Computed values

Task: estimate the r2SCAN result for I bound to the Ir vacancy in orthorhombic IrSi [Pnma] (I coordinated by 6 Si and 4 Ir).
Answer: vibrational energy ħω of I in the fixed host (lowest of three modes) 15 meV, vibrational energy ħω of I in the fixed host (middle of three modes) 19 meV and vibrational energy ħω of I in the fixed host (highest of three modes) 20 meV